thermal ALD of Rh on Rh(100) from Rh(EtCp)(chd), then O2, then H2, doses: 10 Pa for 2 s then 100 Pa for 10 s then 100 Pa for 10 s, with 5 s purges, chd: 1,3-cyclohexadiene | a mean-field microkinetic model on r²SCAN+rVV10//rev-vdW-DF2 (worse than guessing on published processes) (remark: this model missed its lab check; the model has no sink for the precursor's carbon, so any that stays limits growth; saturation is unsure, as dense layers rebuild the surface; no growth of Rh, with solid C favoured; that may be false, as this functional puts deposition too far uphill) | net growth per cycle of rhodium at a deposition temperature of 100 °C 0.00 atoms/nm²